Relaxed structures from a DFT study of hfac adsorbed on Al/Cu-terminated θ-CuAl2(101)

They can include metastable forms and reference structures, such as a clean host or a free molecule. Learned potentials proposed many of the starting structures, and made any amorphous part.

A slab (Al64C5Cu32F6HO2), relaxed in rev-vdW-DF2 with the first 40 atoms held:
110
Lattice="14.366 0 0 -5.9777 13.0633 0 0 0 22.5" pbc="T T F"
Al 4.841 0.175 6
Al 9.481 1.808 6
Al -0.245 3.441 6
Al 4.395 5.074 6
Al 9.035 6.707 6
Al -0.691 8.339 6
Al 3.949 9.972 6
Al 8.589 11.605 6
Cu 0.677 1.055 6.348
Cu 5.317 2.688 6.348
Cu 9.958 4.321 6.348
Cu 0.232 5.954 6.348
Cu 4.872 7.587 6.348
Cu 9.512 9.22 6.348
Cu -0.214 10.852 6.348
Cu 4.426 12.485 6.348
Al 12.49 0.901 6.696
Al 2.764 2.534 6.696
Al 7.404 4.167 6.696
Al -2.322 5.8 6.696
Al 2.318 7.433 6.696
Al 6.958 9.066 6.696
Al -2.768 10.699 6.696
Al 1.872 12.332 6.696
Al 7.045 1.556 7.896
Al 11.685 3.189 7.896
Al 1.959 4.822 7.896
Al 6.599 6.455 7.896
Al -3.127 8.088 7.896
Al 1.513 9.721 7.896
Al 6.153 11.353 7.896
Al -3.573 12.986 7.896
Cu 4.492 1.402 8.244
Cu 9.132 3.035 8.244
Cu -0.594 4.668 8.244
Cu 4.046 6.301 8.244
Cu 8.686 7.934 8.244
Cu -1.04 9.567 8.244
Cu 3.6 11.2 8.244
Cu 8.24 12.833 8.244
Al 10.035 0.646 8.587
Al 0.303 2.267 8.61
Al 4.957 3.92 8.582
Al 9.564 5.537 8.585
Al -0.146 7.176 8.593
Al 4.504 8.812 8.578
Al 9.149 10.44 8.594
Al -0.59 12.096 8.583
Al 2.743 2.532 9.715
Al -2.349 5.709 9.712
Al 2.304 7.395 9.746
Al -2.775 10.697 9.745
Al 1.848 12.296 9.747
Al 12.466 0.84 9.762
Al 7.379 4.108 9.773
Al 6.931 9.009 9.768
Cu -1.446 3.346 10.149
Cu 3.195 5.015 10.134
Cu 2.742 9.902 10.142
Cu 3.631 0.153 10.201
Cu 8.274 1.73 10.151
Cu 7.809 6.615 10.153
Cu -1.898 8.26 10.176
Cu 7.383 11.531 10.151
Al 5.717 1.563 10.522
Al 10.37 3.13 10.508
Al 0.631 4.814 10.492
Al 5.262 6.435 10.516
Al 9.899 8 10.533
Al 0.183 9.704 10.527
Al 4.827 11.327 10.509
Al -4.881 12.997 10.528
Al 9.085 10.37 11.572
Al -0.612 12.041 11.611
Al 9.965 0.572 11.669
Al 0.281 2.241 11.687
Al 4.834 3.861 11.715
Al 9.485 5.425 11.659
Al -0.2 7.12 11.656
Al 4.428 8.757 11.666
Cu -2.754 6.774 11.934
Cu 7.444 0.368 12.038
Cu 12.092 1.954 12.035
Cu 2.317 3.685 12.004
Cu 6.955 5.242 12.042
Cu 1.907 8.529 12.015
Cu 6.543 10.139 12.028
Cu -3.175 11.754 12.005
Al -2.695 9.382 12.278
Al 1.932 11.053 12.337
Al 3.067 1.433 12.372
Al 7.405 2.864 12.372
Al 12.049 4.434 12.358
Al 2.337 6.155 12.351
Al 6.935 7.747 12.37
Al 6.514 12.634 12.361
O 3.312 0.63 13.904
O -2.079 9.335 13.926
C -2.905 12.297 13.969
F -5.256 12.789 14.191
C -1.501 10.292 14.663
C -1.79 11.614 14.68
C -4.209 12.096 14.747
F -4.588 10.79 14.803
F 0.46 8.954 14.867
H -1.188 12.261 15.323
C -0.427 9.721 15.569
F -4.116 12.533 16.027
F 0.289 10.673 16.206
F -0.97 8.913 16.513

A slab (Al64C5Cu32F6HO2), relaxed in rev-vdW-DF2 with the first 40 atoms held:
110
Lattice="14.366 0 0 -5.9777 13.0633 0 0 0 22.5" pbc="T T F"
Al 4.841 0.175 6
Al 9.481 1.808 6
Al -0.245 3.441 6
Al 4.395 5.074 6
Al 9.035 6.707 6
Al -0.691 8.339 6
Al 3.949 9.972 6
Al 8.589 11.605 6
Cu 0.677 1.055 6.348
Cu 5.317 2.688 6.348
Cu 9.958 4.321 6.348
Cu 0.232 5.954 6.348
Cu 4.872 7.587 6.348
Cu 9.512 9.22 6.348
Cu -0.214 10.852 6.348
Cu 4.426 12.485 6.348
Al 12.49 0.901 6.696
Al 2.764 2.534 6.696
Al 7.404 4.167 6.696
Al -2.322 5.8 6.696
Al 2.318 7.433 6.696
Al 6.958 9.066 6.696
Al -2.768 10.699 6.696
Al 1.872 12.332 6.696
Al 7.045 1.556 7.896
Al 11.685 3.189 7.896
Al 1.959 4.822 7.896
Al 6.599 6.455 7.896
Al -3.127 8.088 7.896
Al 1.513 9.721 7.896
Al 6.153 11.353 7.896
Al -3.573 12.986 7.896
Cu 4.492 1.402 8.244
Cu 9.132 3.035 8.244
Cu -0.594 4.668 8.244
Cu 4.046 6.301 8.244
Cu 8.686 7.934 8.244
Cu -1.04 9.567 8.244
Cu 3.6 11.2 8.244
Cu 8.24 12.833 8.244
Al 10.046 0.651 8.578
Al 0.353 2.284 8.63
Al 4.917 3.916 8.598
Al 9.581 5.544 8.586
Al -0.163 7.183 8.584
Al 4.508 8.827 8.589
Al 9.118 10.445 8.585
Al -0.607 12.092 8.617
Al 7.372 4.135 9.723
Al 2.285 7.442 9.692
Al -2.807 10.597 9.71
Al 1.854 12.315 9.738
Al 12.471 0.831 9.799
Al 2.775 2.518 9.845
Al -2.35 5.732 9.768
Al 6.941 9.027 9.778
Cu 8.262 1.732 10.115
Cu -1.511 3.337 10.084
Cu -1.903 8.241 10.137
Cu 2.731 9.931 10.139
Cu 3.569 0.114 10.161
Cu 7.803 6.627 10.153
Cu 7.419 11.561 10.21
Cu 3.192 4.971 10.251
Al 5.747 1.597 10.436
Al 0.583 4.985 10.4
Al 10.311 3.165 10.489
Al 9.928 7.991 10.501
Al 0.138 9.783 10.524
Al 4.836 11.318 10.487
Al 5.245 6.422 10.553
Al -4.854 12.931 10.725
Al 9.887 0.56 11.649
Al 9.098 10.299 11.603
Al 4.948 3.825 11.731
Al 9.485 5.473 11.682
Al -0.189 7.215 11.728
Al 4.394 8.764 11.699
Al -0.023 2.61 11.841
Al -0.606 12.069 11.761
Cu 7.408 0.426 12.043
Cu 11.93 1.974 12.025
Cu 6.978 5.259 12.043
Cu -2.71 6.803 12.031
Cu 1.836 8.671 12.03
Cu 6.52 10.138 12.047
Cu -3.037 11.577 11.955
O 0.777 0.994 12.266
Al 7.603 2.923 12.304
Cu 1.864 4.153 12.252
Al 2.669 6.464 12.252
Al 1.97 11.132 12.338
Al 3.655 1.15 12.378
Al 11.991 4.43 12.374
Al 6.952 7.757 12.371
Al -2.768 9.24 12.379
Al 6.344 12.621 12.41
O 4.111 2.84 13.189
C 1.811 1.282 13.289
C 1.742 2.737 13.715
C 2.993 3.454 13.792
F -4.491 12.159 14.258
C 1.494 0.433 14.508
H 1.011 3.011 14.488
F 4.324 5.178 14.75
C 3.367 4.245 15.017
F 0.274 0.717 15.052
F 2.425 0.658 15.47
F 2.292 4.889 15.531
F 3.872 3.446 15.992

A slab (Al64C5Cu32F6HO2), relaxed in rev-vdW-DF2 with the first 40 atoms held:
110
Lattice="14.366 0 0 -5.9777 13.0633 0 0 0 22.5" pbc="T T F"
Al 4.841 0.175 6
Al 9.481 1.808 6
Al -0.245 3.441 6
Al 4.395 5.074 6
Al 9.035 6.707 6
Al -0.691 8.339 6
Al 3.949 9.972 6
Al 8.589 11.605 6
Cu 0.677 1.055 6.348
Cu 5.317 2.688 6.348
Cu 9.958 4.321 6.348
Cu 0.232 5.954 6.348
Cu 4.872 7.587 6.348
Cu 9.512 9.22 6.348
Cu -0.214 10.852 6.348
Cu 4.426 12.485 6.348
Al 12.49 0.901 6.696
Al 2.764 2.534 6.696
Al 7.404 4.167 6.696
Al -2.322 5.8 6.696
Al 2.318 7.433 6.696
Al 6.958 9.066 6.696
Al -2.768 10.699 6.696
Al 1.872 12.332 6.696
Al 7.045 1.556 7.896
Al 11.685 3.189 7.896
Al 1.959 4.822 7.896
Al 6.599 6.455 7.896
Al -3.127 8.088 7.896
Al 1.513 9.721 7.896
Al 6.153 11.353 7.896
Al -3.573 12.986 7.896
Cu 4.492 1.402 8.244
Cu 9.132 3.035 8.244
Cu -0.594 4.668 8.244
Cu 4.046 6.301 8.244
Cu 8.686 7.934 8.244
Cu -1.04 9.567 8.244
Cu 3.6 11.2 8.244
Cu 8.24 12.833 8.244
Al 10.025 0.636 8.588
Al 0.32 2.284 8.577
Al 4.967 3.902 8.597
Al 9.534 5.565 8.6
Al -0.132 7.18 8.582
Al 4.509 8.806 8.586
Al 9.147 10.434 8.591
Al -0.574 12.077 8.587
Al 12.47 0.897 9.738
Al -2.358 5.765 9.722
Al 2.744 2.488 9.76
Al 7.388 4.097 9.811
Al 2.302 7.356 9.779
Al 6.905 9.034 9.802
Al -2.792 10.655 9.758
Al 1.864 12.246 9.763
Cu 3.628 0.087 10.143
Cu 8.28 1.689 10.116
Cu -1.45 3.379 10.137
Cu -1.928 8.264 10.134
Cu 2.758 9.862 10.149
Cu 7.412 11.58 10.093
Cu 3.217 5.004 10.181
Cu 7.769 6.699 10.296
Al 5.754 1.442 10.464
Al 10.364 3.151 10.494
Al 0.637 4.78 10.492
Al 9.883 8.11 10.506
Al 0.155 9.682 10.481
Al 4.848 11.465 10.471
Al -4.893 12.986 10.509
Al 5.328 6.323 10.7
Al 9.573 5.49 11.541
Al 4.891 3.709 11.589
Al -0.268 7.085 11.636
Al 9.965 0.643 11.712
Al 0.226 2.219 11.675
Al 9.048 10.471 11.73
Al -0.684 11.987 11.662
Al 4.377 9.08 11.84
Cu 7.455 0.249 12.021
Cu 12.066 2.046 12.035
Cu 2.34 3.605 12.037
Cu -2.757 6.909 12.017
Cu 1.796 8.489 11.99
Cu 6.541 10.354 11.963
Cu -3.196 11.794 12.04
Cu 7.075 5.033 12.097
Al 12.088 4.539 12.327
O 4.851 7.319 12.289
Al 6.652 12.781 12.334
Al 2.781 1.229 12.359
Al 7.411 2.664 12.36
Al 2.19 6.082 12.385
Al -2.749 9.411 12.351
Al 1.79 10.945 12.352
Al 7.592 8.218 12.549
C 5.865 7.379 13.361
C 6.446 6.084 13.842
O 8.527 7.26 13.851
F 4.454 9.174 14.121
C 7.787 6.237 14.224
H 5.837 5.347 14.377
C 5.174 8.031 14.537
F 9.677 4.917 14.863
F 4.24 7.257 15.148
C 8.443 5.322 15.249
F 7.702 4.215 15.493
F 6.034 8.446 15.477
F 8.585 5.988 16.419

A slab (Al64C5Cu32F6HO2), relaxed in rev-vdW-DF2 with the first 40 atoms held:
110
Lattice="14.366 0 0 -5.9777 13.0633 0 0 0 22.5" pbc="T T F"
Al 4.841 0.175 6
Al 9.481 1.808 6
Al -0.245 3.441 6
Al 4.395 5.074 6
Al 9.035 6.707 6
Al -0.691 8.339 6
Al 3.949 9.972 6
Al 8.589 11.605 6
Cu 0.677 1.055 6.348
Cu 5.317 2.688 6.348
Cu 9.958 4.321 6.348
Cu 0.232 5.954 6.348
Cu 4.872 7.587 6.348
Cu 9.512 9.22 6.348
Cu -0.214 10.852 6.348
Cu 4.426 12.485 6.348
Al 12.49 0.901 6.696
Al 2.764 2.534 6.696
Al 7.404 4.167 6.696
Al -2.322 5.8 6.696
Al 2.318 7.433 6.696
Al 6.958 9.066 6.696
Al -2.768 10.699 6.696
Al 1.872 12.332 6.696
Al 7.045 1.556 7.896
Al 11.685 3.189 7.896
Al 1.959 4.822 7.896
Al 6.599 6.455 7.896
Al -3.127 8.088 7.896
Al 1.513 9.721 7.896
Al 6.153 11.353 7.896
Al -3.573 12.986 7.896
Cu 4.492 1.402 8.244
Cu 9.132 3.035 8.244
Cu -0.594 4.668 8.244
Cu 4.046 6.301 8.244
Cu 8.686 7.934 8.244
Cu -1.04 9.567 8.244
Cu 3.6 11.2 8.244
Cu 8.24 12.833 8.244
Al 10.023 0.635 8.589
Al 0.301 2.289 8.576
Al 4.966 3.898 8.597
Al 9.541 5.563 8.618
Al -0.124 7.177 8.581
Al 4.513 8.809 8.584
Al 9.141 10.431 8.596
Al -0.579 12.079 8.586
Al 12.46 0.905 9.742
Al -2.353 5.774 9.725
Al 2.73 2.482 9.752
Al 7.385 4.095 9.816
Al 2.31 7.353 9.784
Al 6.903 9.021 9.797
Al -2.8 10.655 9.751
Al 1.866 12.241 9.76
Cu 3.616 0.081 10.141
Cu 8.282 1.694 10.116
Cu -1.485 3.396 10.148
Cu -1.91 8.271 10.124
Cu 2.761 9.86 10.134
Cu 7.412 11.581 10.101
Cu 3.219 4.999 10.179
Cu 7.782 6.656 10.279
Al 5.751 1.401 10.448
Al 0.635 4.773 10.489
Al 9.912 8.099 10.469
Al 0.176 9.678 10.48
Al 4.854 11.463 10.47
Al -4.905 12.989 10.515
Al 10.27 3.314 10.569
Al 5.328 6.307 10.729
Al 4.851 3.657 11.582
Al -0.228 7.094 11.614
Al 9.956 0.658 11.692
Al 0.198 2.222 11.675
Al 9.061 10.446 11.73
Al -0.693 11.962 11.67
Al 4.382 9.086 11.825
Al 9.489 5.76 11.938
Cu 7.454 0.209 12.014
Cu 12.02 2.077 12.029
Cu 2.319 3.598 12.032
Cu -2.69 6.95 12.017
Cu 1.831 8.488 11.999
Cu 6.558 10.337 11.964
Cu -3.205 11.798 12.041
Cu 6.992 4.931 12.111
Al 12.034 4.573 12.34
O 4.884 7.352 12.316
Al -2.71 9.43 12.348
Al 6.624 12.795 12.327
Al 2.769 1.229 12.357
Al 7.359 2.587 12.357
Al 2.201 6.073 12.384
Al 1.811 10.925 12.369
Al 7.646 8.128 12.465
C 5.933 7.362 13.359
O 8.647 6.8 13.499
C 6.376 6.006 13.791
C 7.758 5.845 13.962
F 4.672 9.22 14.239
H 5.707 5.349 14.357
C 5.325 8.039 14.575
F 9.519 4.417 14.731
C 8.328 4.979 15.066
F 4.381 7.295 15.212
F 7.483 3.982 15.413
F 6.269 8.355 15.482
F 8.548 5.735 16.17
